DFT results

compound; case; theory; remark; desorption energy of the etch product [eV]
SnF4(001) slab; reaction Sn(NH2)3* + F* → Sn vacancy + SnF(NH2)3(g) at a top Sn atom (originally bonded to 6 F), cell area 1.65 nm²; HSE06-D3(BJ)//r²SCAN+rVV10; not checked against measurements; 5.38
amorphous ZrF4; reaction Zr(C2H5)3* + F* → Zr vacancy + ZrF(C2H5)3(g) at a top Zr atom (originally bonded to 6 F), cell area 1.39 nm²; r²SCAN+rVV10; "not checked against measurements; one site of one small amorphous model"; 2.78
GaF3(01-12) + 1 GaF3 unit; reaction Ga(PMe3)2* + 3 F* → GaF3(PMe3)2(g) at the added Ga atom (originally bonded to 6 F), cell area 2.01 nm²; RPBE//r²SCAN+rVV10; "not checked against measurements; a state may be metastable"; 1.38
CdF2(111); reaction Cd(CO)2* + 2 F* → Cd vacancy + CdF2(CO)2(g) at a top Cd atom (originally bonded to 7 F), 1.50 nm² cell; r²SCAN+rVV10; "not checked against measurements; a state may be metastable"; 2.81
fluorinated (-111)-oriented slab of monoclinic ZrO2 with 18.0 × 10¹⁴ fluorine atoms per cm²; "reaction Zr(Me2amd)* + 3 F* → Zr vacancy + ZrF3(Me2amd)(g) (Me2amd = N,N'-dimethylacetamidinate) at a top Zr atom (originally bonded to 6 F; already out on the surface, 6.4 Å from its lattice site), rebuilt surface, 1.33 nm² simulation cell"; ωB97M-V//r²SCAN+rVV10; "not checked against measurements; includes a rearrangement of the surface; the surface has many rebuilt forms, and lower ones may exist; the surface is metastable, as it has a lower form"; 3.10
HfF4(100) slab; reaction Hf(DME)* + 4 F* → Hf vacancy + HfF4(DME)(g) (DME = 1,2-dimethoxyethane) at a top Hf atom (originally bonded to 6 F), cell area 1.52 nm²; HSE06-D3(BJ)//r²SCAN+rVV10; not checked against measurements; 3.61
HfF4(100); reaction Hf(OH)2* + 2 F* → Hf vacancy + HfF2(OH)2(g) at a top Hf atom (originally bonded to 6 F), 1.52 nm² cell; RPBE//r²SCAN+rVV10; not checked against measurements; 1.28